Calculated properties

1. CeMg5As4 in P-3m1, pair: Ce Mg: PET-OMATPES, in a cluster expansion on structures that the potential relaxed and DFT didn't ordering energy ΔE$_{ord}$ (CE trained on ML potential energies) 127 meV atom⁻¹